Compound  Space group  Theory  Result
Fr2CuMnCl6  I4/mmm  r²SCAN+U+rVV10  n-type DOS effective mass 2.9 m0; NC (300 K) 1.3e+20 cm^-3; E(next same-spin CB) − E(lowest CB) 3.70 eV; opposite-spin CB edge relative to the overall CB minimum 3.00 eV; hole eff. mass 0.96 m0; density-of-states mass md* for holes 1.6 m0
potassium disilicate  Cc  DFT-r2SCAN  n-type DOS effective mass 0.51 m0; NC (300 K) 9.3e+18 cm^-3; energy separation between the two lowest conduction bands 1.72 eV; density-of-states mass md* for holes 14 m0; NV (300 K) 1.3e+21 cm^-3; energy separation ΔE to the next valence band 0.00 eV
MgZn6V12O24  P1  r²SCAN+U  n-type DOS effective mass 12 m0; NC (300 K) 1.1e+21 cm^-3; E(next same-spin CB) − E(lowest CB) 0.07 eV; density-of-states mass md* for holes 16 m0; NV (300 K) 1.6e+21 cm^-3; spacing between the uppermost valence band and the next one of like spin 0.00 eV
LaGaSe3  C2/m  r²SCAN+rVV10  n-type DOS effective mass 0.91 m0; NC (300 K) 2.2e+19 cm^-3; energy separation between the two lowest conduction bands 0.14 eV; hole eff. mass 0.79 m0; density-of-states mass md* for holes 0.83 m0; NV (300 K) 1.9e+19 cm^-3
PmMo3(BO3)4  R32  r²SCAN+U  n-type DOS effective mass 15 m0; NC (300 K) 1.5e+21 cm^-3; E(next same-spin CB) − E(lowest CB) 0.00 eV; hole eff. mass 11 m0; density-of-states mass md* for holes 9.4 m0; NV (300 K) 7.2e+20 cm^-3
Rb2RhO4  C2/m  DFT-r2SCAN  n-type DOS effective mass 14 m0; NC (300 K) 1.3e+21 cm^-3; E(next same-spin CB) − E(lowest CB) 0.00 eV; hole eff. mass 30 m0; density-of-states mass md* for holes 15 m0; NV (300 K) 1.4e+21 cm^-3
Li5NbO5  C2/m  DFT-r2SCAN  n-type DOS effective mass 2.0 m0; NC (300 K) 7.1e+19 cm^-3; energy separation between the two lowest conduction bands 0.05 eV; hole eff. mass 1.9 m0; density-of-states mass md* for holes 6.6 m0; NV (300 K) 4.3e+20 cm^-3
Ni3PoO6  R3  r²SCAN+U  n-type DOS effective mass 0.25 m0; NC (300 K) 3.2e+18 cm^-3; E(next same-spin CB) − E(lowest CB) 3.43 eV; opposite-spin CB edge relative to the overall CB minimum 0.07 eV; hole eff. mass 3.7 m0; density-of-states mass md* for holes 3.2 m0
C14H16  P-1  r²SCAN+rVV10  n-type DOS effective mass 6.7 m0; NC (300 K) 4.3e+20 cm^-3; energy separation between the two lowest conduction bands 0.10 eV; hole eff. mass 16 m0; density-of-states mass md* for holes 9.0 m0; NV (300 K) 6.7e+20 cm^-3
CsTlSnCl6  P312  r²SCAN+rVV10  n-type DOS effective mass 2.1 m0; NC (300 K) 7.9e+19 cm^-3; energy separation between the two lowest conduction bands 1.97 eV; hole eff. mass 7.4 m0; density-of-states mass md* for holes 7.2 m0; NV (300 K) 4.9e+20 cm^-3
PuTcF7  P21  DFT-r2SCAN  n-type DOS effective mass 5.3 m0; NC (300 K) 3e+20 cm^-3; E(next same-spin CB) − E(lowest CB) 0.00 eV; opposite-spin CB edge relative to the overall CB minimum 1.36 eV; density-of-states mass md* for holes 20 m0; NV (300 K) 2.3e+21 cm^-3
erbium selenite  P-1  DFT-r2SCAN  n-type DOS effective mass 2.0 m0; NC (300 K) 7.3e+19 cm^-3; energy separation between the two lowest conduction bands 0.20 eV; hole eff. mass 3.6 m0; density-of-states mass md* for holes 4.9 m0; NV (300 K) 2.7e+20 cm^-3
C3H6KNO5  P21/c  r²SCAN+rVV10  n-type DOS effective mass 3.6 m0; NC (300 K) 1.7e+20 cm^-3; energy separation between the two lowest conduction bands 0.00 eV; hole eff. mass 6.2 m0; density-of-states mass md* for holes 15 m0; NV (300 K) 1.5e+21 cm^-3
C32H34Cl4O6W2  P-1  r²SCAN+rVV10  n-type DOS effective mass 9.8 m0; NC (300 K) 7.7e+20 cm^-3; energy separation between the two lowest conduction bands 0.18 eV; density-of-states mass md* for holes 13 m0; NV (300 K) 1.1e+21 cm^-3; energy separation ΔE to the next valence band 0.07 eV
C8H24Ge4MnN2S10  I-4  r²SCAN+rVV10  n-type DOS effective mass 2.8 m0; NC (300 K) 1.1e+20 cm^-3; E(next same-spin CB) − E(lowest CB) 0.09 eV; hole eff. mass 14 m0; density-of-states mass md* for holes 5.5 m0; NV (300 K) 3.2e+20 cm^-3
Gd(SH)S  P21/m  DFT-r2SCAN  n-type DOS effective mass 1.4 m0; NC (300 K) 4.1e+19 cm^-3; E(next same-spin CB) − E(lowest CB) 0.32 eV; hole eff. mass 0.73 m0; density-of-states mass md* for holes 2.5 m0; NV (300 K) 9.7e+19 cm^-3
CsLiOsH6  Cm  DFT-r2SCAN  n-type DOS effective mass 5.1 m0; NC (300 K) 2.9e+20 cm^-3; energy separation between the two lowest conduction bands 1.53 eV; hole eff. mass 3.1 m0; density-of-states mass md* for holes 11 m0; NV (300 K) 8.8e+20 cm^-3
RbVF4  C2/c  r²SCAN+U  n-type DOS effective mass 31 m0; NC (300 K) 4.3e+21 cm^-3; E(next same-spin CB) − E(lowest CB) 0.00 eV; opposite-spin CB edge relative to the overall CB minimum 1.22 eV; hole eff. mass 9.7 m0; density-of-states mass md* for holes 6.5 m0
potassium tetrafluorogallate  Pnma  DFT-r2SCAN  n-type DOS effective mass 0.59 m0; NC (300 K) 1.1e+19 cm^-3; energy separation between the two lowest conduction bands 0.52 eV; hole eff. mass 8.6 m0; density-of-states mass md* for holes 15 m0; NV (300 K) 1.4e+21 cm^-3
Rb2NaAgBr4  Imma  r²SCAN+rVV10  n-type DOS effective mass 0.34 m0; NC (300 K) 5e+18 cm^-3; energy separation between the two lowest conduction bands 1.35 eV; hole eff. mass 2.3 m0; density-of-states mass md* for holes 4.4 m0; NV (300 K) 2.3e+20 cm^-3
C7H6S4  P21/c  r²SCAN+rVV10  n-type DOS effective mass 4.6 m0; NC (300 K) 2.5e+20 cm^-3; energy separation between the two lowest conduction bands 0.14 eV; hole eff. mass 4.1 m0; density-of-states mass md* for holes 5.2 m0; NV (300 K) 3e+20 cm^-3
Rb2NaNpO4  P2/m  DFT-r2SCAN  n-type DOS effective mass 16 m0; NC (300 K) 1.5e+21 cm^-3; E(next same-spin CB) − E(lowest CB) 0.04 eV; opposite-spin CB edge relative to the overall CB minimum 0.39 eV; hole eff. mass 19 m0; density-of-states mass md* for holes 14 m0
AgHfTeO6  C2/c  DFT-r2SCAN  n-type DOS effective mass 3.8 m0; NC (300 K) 1.8e+20 cm^-3; E(next same-spin CB) − E(lowest CB) 0.04 eV; hole eff. mass 2.8 m0; density-of-states mass md* for holes 4.0 m0; NV (300 K) 2e+20 cm^-3
Fe(H3PO4)2(H2PO4)2  P-1  r²SCAN+U+rVV10  n-type DOS effective mass 17 m0; NC (300 K) 1.8e+21 cm^-3; E(next same-spin CB) − E(lowest CB) 0.01 eV; opposite-spin CB edge relative to the overall CB minimum 0.35 eV; density-of-states mass md* for holes 23 m0; NV (300 K) 2.7e+21 cm^-3
Gd(CN2)Cl  P21/m  DFT-r2SCAN  n-type DOS effective mass 46 m0; NC (300 K) 7.8e+21 cm^-3; E(next same-spin CB) − E(lowest CB) 0.00 eV; hole eff. mass 2.7 m0; density-of-states mass md* for holes 5.2 m0; NV (300 K) 3e+20 cm^-3
lutetium sulfide  Pnma  DFT-r2SCAN  n-type DOS effective mass 0.45 m0; NC (300 K) 7.5e+18 cm^-3; energy separation between the two lowest conduction bands 0.93 eV; hole eff. mass 0.76 m0; density-of-states mass md* for holes 0.84 m0; NV (300 K) 1.9e+19 cm^-3
LiTaSiO5  C2/c  DFT-r2SCAN  n-type DOS effective mass 3.2 m0; NC (300 K) 1.4e+20 cm^-3; energy separation between the two lowest conduction bands 0.26 eV; hole eff. mass 3.3 m0; density-of-states mass md* for holes 7.9 m0; NV (300 K) 5.6e+20 cm^-3
Cs6AuH2Br3  C2/m  r²SCAN+rVV10  n-type DOS effective mass 0.58 m0; NC (300 K) 1.1e+19 cm^-3; energy separation between the two lowest conduction bands 0.22 eV; hole eff. mass 21 m0; density-of-states mass md* for holes 17 m0; NV (300 K) 1.7e+21 cm^-3
Sr4AlTaO8  Cmmm  DFT-r2SCAN  n-type DOS effective mass 1.9 m0; NC (300 K) 6.6e+19 cm^-3; energy separation between the two lowest conduction bands 0.14 eV; hole eff. mass 1.7 m0; density-of-states mass md* for holes 2.3 m0; NV (300 K) 9e+19 cm^-3
YAgW2O8  P1  DFT-r2SCAN  n-type DOS effective mass 3.0 m0; NC (300 K) 1.3e+20 cm^-3; energy separation between the two lowest conduction bands 0.45 eV; hole eff. mass 3.7 m0; density-of-states mass md* for holes 4.9 m0; NV (300 K) 2.7e+20 cm^-3
Y3ONS2  C2/m  DFT-r2SCAN  n-type DOS effective mass 1.7 m0; NC (300 K) 5.7e+19 cm^-3; energy separation between the two lowest conduction bands 0.24 eV; hole eff. mass 1.2 m0; density-of-states mass md* for holes 2.1 m0; NV (300 K) 7.6e+19 cm^-3
SrCeTcN4  P21/m  DFT-r2SCAN  n-type DOS effective mass 2.6 m0; NC (300 K) 1.1e+20 cm^-3; E(next same-spin CB) − E(lowest CB) 0.18 eV; hole eff. mass 13 m0; density-of-states mass md* for holes 9.0 m0; NV (300 K) 6.8e+20 cm^-3